Task: estimate the a search for surface states (r2SCAN+rVV10) result for Mg3Be4Te7 (C2) (remark: may differ on a face or cut of like energy).
Answer: calculated extent of unoccupied surface states into the band gap 0.08 eV, calculated extension of filled surface states into the gap from the valence band edge 0.00 eV and calculated combined extension of occupied and unoccupied surface states into the gap 0.08 eV

Q: What does a search for surface states (r2SCAN) give for tetragonal strontium magnesium carbide SrMgC4 (P4_2/nnm) (remark: may differ on a face or cut of like energy)?
A: The calculated extent of unoccupied surface states into the band gap is 0.05 eV, the calculated extension of filled surface states into the gap from the valence band edge is 0.67 eV and the calculated combined extension of occupied and unoccupied surface states into the gap is 0.72 eV.

Task: estimate the a search for surface states (r2SCAN) result for Ag2BeGeSe4 (I-4) (remark: may differ on a face or cut of like energy; a learned potential puts a cut that couldn't be used 0.08 J/m² lower).
Answer: calculated extent of unoccupied surface states into the band gap 0.13 eV, calculated extension of filled surface states into the gap from the valence band edge 0.31 eV and calculated combined extension of occupied and unoccupied surface states into the gap 0.44 eV

Task: estimate the a search for surface states (r2SCAN+rVV10) result for triclinic silver magnesium tin chloride Ag2MgSn2Cl8 (P-1) (remark: may differ on a face or cut of like energy).
Answer: calculated extent of unoccupied surface states into the band gap 0.00 eV, calculated extension of filled surface states into the gap from the valence band edge 0.04 eV and calculated combined extension of occupied and unoccupied surface states into the gap 0.04 eV

Q: What does a search for surface states (r2SCAN+rVV10) give for In3PS3 (Pmn21) (remark: may differ on a face or cut of like energy)?
A: The calculated extent of unoccupied surface states into the band gap is 0.00 eV, the calculated extension of filled surface states into the gap from the valence band edge is 0.00 eV and the calculated combined extension of occupied and unoccupied surface states into the gap is 0.00 eV.

Q: What does a search for surface states (r2SCAN) give for triclinic ordered In0.5Ga0.5AlTe3 (P1)?
A: The calculated extent of unoccupied surface states into the band gap is 0.13 eV, the calculated extension of filled surface states into the gap from the valence band edge is 0.01 eV and the calculated combined extension of occupied and unoccupied surface states into the gap is 0.14 eV.

Task: estimate the a search for surface states (r2SCAN) result for monoclinic ordered Mg0.4Cd0.2Zn0.4S (C2) (remark: may differ on a face or cut of like energy).
Answer: calculated extent of unoccupied surface states into the band gap 0.00 eV, calculated extension of filled surface states into the gap from the valence band edge 0.06 eV and calculated combined extension of occupied and unoccupied surface states into the gap 0.06 eV

Q: What does a search for surface states (r2SCAN) give for monoclinic yttrium tantalum nitride YTa3N6 (P2_1/m) (remark: may differ on a face or cut of like energy)?
A: The calculated extent of unoccupied surface states into the band gap is 0.06 eV, the calculated extension of filled surface states into the gap from the valence band edge is 0.00 eV and the calculated combined extension of occupied and unoccupied surface states into the gap is 0.06 eV.

Q: What does a search for surface states (r2SCAN) give for AgHg2BS4 (Pmn21) (remark: may differ on a face or cut of like energy)?
A: The calculated extent of unoccupied surface states into the band gap is 0.00 eV, the calculated extension of filled surface states into the gap from the valence band edge is 0.00 eV and the calculated combined extension of occupied and unoccupied surface states into the gap is 0.00 eV.

Task: estimate the a search for surface states (r2SCAN) result for Zn2Be2Se3S (C2) (remark: may differ on a face or cut of like energy).
Answer: calculated extent of unoccupied surface states into the band gap 0.13 eV, calculated extension of filled surface states into the gap from the valence band edge 0.00 eV and calculated combined extension of occupied and unoccupied surface states into the gap 0.13 eV

Q: What does a search for surface states (r2SCAN) give for triclinic ordered SrGe0.25Si0.75O4H2 (P1) (remark: may differ on a face or cut of like energy)?
A: The calculated extent of unoccupied surface states into the band gap is 0.05 eV, the calculated extension of filled surface states into the gap from the valence band edge is 0.71 eV and the calculated combined extension of occupied and unoccupied surface states into the gap is 0.77 eV.

Task: estimate the a search for surface states (r2SCAN) result for BaH2 (Fm-3m).
Answer: calculated extent of unoccupied surface states into the band gap 0.00 eV, calculated extension of filled surface states into the gap from the valence band edge 0.00 eV and calculated combined extension of occupied and unoccupied surface states into the gap 0.00 eV

Task: estimate the a search for surface states (r2SCAN) result for monoclinic ordered BaGe1.5Si0.5O5 (C2/m).
Answer: calculated extent of unoccupied surface states into the band gap 0.00 eV, calculated extension of filled surface states into the gap from the valence band edge 0.00 eV and calculated combined extension of occupied and unoccupied surface states into the gap 0.00 eV

Q: What does a search for surface states (r2SCAN) give for orthorhombic Mg4InSbTe4 (Imm2) (remark: may differ on a face or cut of like energy)?
A: The calculated extent of unoccupied surface states into the band gap is 0.05 eV, the calculated extension of filled surface states into the gap from the valence band edge is 0.00 eV and the calculated combined extension of occupied and unoccupied surface states into the gap is 0.05 eV.

Task: estimate the a search for surface states (r2SCAN) result for orthorhombic ordered Mg0.7Zn0.3O (Cmmm) (remark: may differ on a face or cut of like energy).
Answer: calculated extent of unoccupied surface states into the band gap 0.53 eV, calculated extension of filled surface states into the gap from the valence band edge 0.19 eV and calculated combined extension of occupied and unoccupied surface states into the gap 0.71 eV

Task: estimate the a search for surface states (r2SCAN) result for orthorhombic Mg4InPTe4 (Cmc2_1) (remark: may differ on a face or cut of like energy).
Answer: calculated extent of unoccupied surface states into the band gap 0.00 eV, calculated extension of filled surface states into the gap from the valence band edge 0.00 eV and calculated combined extension of occupied and unoccupied surface states into the gap 0.00 eV

Task: estimate the a search for surface states (r2SCAN) result for ZnInAl4As5Te (Pc).
Answer: calculated extent of unoccupied surface states into the band gap 0.15 eV, calculated extension of filled surface states into the gap from the valence band edge 0.00 eV and calculated combined extension of occupied and unoccupied surface states into the gap 0.16 eV

Task: estimate the a search for surface states (r2SCAN+rVV10) result for MgHg2Te3 (Cc) (remark: may differ on a face or cut of like energy).
Answer: calculated extent of unoccupied surface states into the band gap 0.00 eV, calculated extension of filled surface states into the gap from the valence band edge 0.00 eV and calculated combined extension of occupied and unoccupied surface states into the gap 0.00 eV

Task: estimate the a search for surface states (r2SCAN) result for monoclinic strontium tungsten oxide Sr3W2O9 (C2/c) (remark: may differ on a face or cut of like energy).
Answer: calculated extent of unoccupied surface states into the band gap 0.01 eV, calculated extension of filled surface states into the gap from the valence band edge 0.00 eV and calculated combined extension of occupied and unoccupied surface states into the gap 0.01 eV

Task: estimate the a search for surface states (r2SCAN) result for monoclinic SrC2 (remark: may differ on a face or cut of like energy).
Answer: calculated extent of unoccupied surface states into the band gap 0.00 eV, calculated extension of filled surface states into the gap from the valence band edge 0.27 eV and calculated combined extension of occupied and unoccupied surface states into the gap 0.27 eV

Q: What does a search for surface states (r2SCAN) give for orthorhombic Ag2Al6AsP3S4 (Pmc2_1)?
A: The calculated extent of unoccupied surface states into the band gap is 0.00 eV, the calculated extension of filled surface states into the gap from the valence band edge is 0.06 eV and the calculated combined extension of occupied and unoccupied surface states into the gap is 0.06 eV.

Task: estimate the a search for surface states (r2SCAN+rVV10) result for Cd4Te3Se (Pmm2) (remark: may differ on a face or cut of like energy).
Answer: calculated extent of unoccupied surface states into the band gap 0.00 eV, calculated extension of filled surface states into the gap from the valence band edge 0.00 eV and calculated combined extension of occupied and unoccupied surface states into the gap 0.00 eV

Q: What does a search for surface states (r2SCAN+rVV10) give for monoclinic Al3AsS3 (Pc)?
A: The calculated extent of unoccupied surface states into the band gap is 0.17 eV, the calculated extension of filled surface states into the gap from the valence band edge is 0.00 eV and the calculated combined extension of occupied and unoccupied surface states into the gap is 0.17 eV.

Task: estimate the a search for surface states (r2SCAN) result for orthorhombic ZnAl2As2Te (Pmn2_1).
Answer: calculated extent of unoccupied surface states into the band gap 0.02 eV, calculated extension of filled surface states into the gap from the valence band edge 0.00 eV and calculated combined extension of occupied and unoccupied surface states into the gap 0.02 eV

Task: estimate the a search for surface states (r2SCAN) result for Ca3MgCdO5 (P1) (remark: may differ on a face or cut of like energy).
Answer: calculated extent of unoccupied surface states into the band gap 0.31 eV, calculated extension of filled surface states into the gap from the valence band edge 0.23 eV and calculated combined extension of occupied and unoccupied surface states into the gap 0.54 eV

Q: What does a search for surface states (r2SCAN) give for monoclinic Al4Ge3O12 (C2/c) (remark: may differ on a face or cut of like energy)?
A: The calculated extent of unoccupied surface states into the band gap is 0.13 eV, the calculated extension of filled surface states into the gap from the valence band edge is 0.03 eV and the calculated combined extension of occupied and unoccupied surface states into the gap is 0.17 eV.

Task: estimate the a search for surface states (r2SCAN) result for tetragonal BaTiO3.
Answer: calculated extent of unoccupied surface states into the band gap 0.00 eV, calculated extension of filled surface states into the gap from the valence band edge 0.00 eV and calculated combined extension of occupied and unoccupied surface states into the gap 0.00 eV

Task: estimate the a search for surface states (r2SCAN) result for triclinic ordered Mg0.25Cd0.25Zn0.5BeTe2 (P1) (remark: may differ on a face or cut of like energy).
Answer: calculated extent of unoccupied surface states into the band gap 0.05 eV, calculated extension of filled surface states into the gap from the valence band edge 0.00 eV and calculated combined extension of occupied and unoccupied surface states into the gap 0.05 eV

Task: estimate the a search for surface states (r2SCAN) result for InGa3N4 (P-43m).
Answer: calculated extent of unoccupied surface states into the band gap 0.00 eV, calculated extension of filled surface states into the gap from the valence band edge 0.12 eV and calculated combined extension of occupied and unoccupied surface states into the gap 0.12 eV

Task: estimate the a search for surface states (r2SCAN+rVV10) result for orthorhombic magnesium zinc beryllium telluride MgZn2Be3Te6 (Pna2_1) (remark: may differ on a face or cut of like energy).
Answer: calculated extent of unoccupied surface states into the band gap 0.05 eV, calculated extension of filled surface states into the gap from the valence band edge 0.00 eV and calculated combined extension of occupied and unoccupied surface states into the gap 0.05 eV

Q: What does a search for surface states (r2SCAN) give for orthorhombic Be2Ga5P5Se2 (Imm2)?
A: The calculated extent of unoccupied surface states into the band gap is 0.00 eV, the calculated extension of filled surface states into the gap from the valence band edge is 0.00 eV and the calculated combined extension of occupied and unoccupied surface states into the gap is 0.00 eV.

Task: estimate the a search for surface states (r2SCAN+rVV10) result for orthorhombic calcium magnesium telluride CaMg2Te3 (Pnnm).
Answer: calculated extent of unoccupied surface states into the band gap 0.07 eV, calculated extension of filled surface states into the gap from the valence band edge 0.34 eV and calculated combined extension of occupied and unoccupied surface states into the gap 0.40 eV